Computed values

| Formula | Space group | Case | Functional | Result | experiment |
|---|---|---|---|---|---|
| lanthanum(III) sulfide | Ia-3, no. 206 | - | r2SCAN+rVV10 | energy of formation -2.46 eV/atom | La2S3 (phase not stated): formation enthalpy = -289 kcal/mol, or -2.51 eV/atom (298 K) |
| GdCd7Zn8SbTe7Se8 | R3m | - | hybrid DFT (HSE06) | calculated band gap 1.12 eV | - |
| Zn5Ga10Ge5As6P14 | P1 | - | DFT (r2SCAN) | volume 20.8 Å³/atom | - |
| Ca₂PaN₃ | C2/c, no. 15 | (13-3) facet | DFT (r2SCAN) | ionization energy 3.29 eV | - |